* Hf3NbN4 (hafnium niobium nitride) (Pm-3m, cubic), hafnium-site zirconium (Zr(Hf)), dopant: Zr, 16.7%: r²SCAN average DOS within approximately ±0.4 eV of the Fermi level 0.381 states/eV per atom